Calculated properties

Task: estimate the BLYP result for C49 TiSi₂(001) surface (5.4 Å film).
Answer: vacuum work function 3.87 eV
Experimentally, TiSi2 (Fddd) has a work function of 3.95 eV.

Q: What does PBE+D3(BJ) give for hexagonal NbSSe [P6₃mc]?
A: The cell parameter a is 3.364 Å, the lattice parameter c is 12.31 Å, the crystallographic density Dx is 5.613 g/cc, the mean NN distance is 2.508 Å and the average interlayer spacing is 6.157 Å.

Task: estimate the DFT-PBE result for rhombohedral chromium iron oxide (CrFeO₃) [R3̄].
Answer: cell parameter a 5.029 Å and lattice parameter c 13.72 Å

Task: estimate the r2SCAN+D4 result for In2GaAs2Sb [P3m1].
Answer: computed bandgap 0.00 eV